compound  space group  case  method  ¹⁴N isotropic hyperfine coupling constant [MHz]  dipolar hyperfine coupling T of ¹⁴N (A∥ = A_iso + 2T) [MHz]  ¹⁴N nuclear quadrupole coupling constant [MHz]  net spin within the atom's Voronoi cell [electrons]
wurtzite AlN  P63mc  Be on Al's site next to Ge on Al's site, charge +1, spin 1/2, about C1 symmetry, nucleus: N with 4 Al at 1.89 to 1.90 Å, 2.89 Å from the atom with the most spin  PBEsol on HSE06 geometries  2.39  3.16  0.34  0.059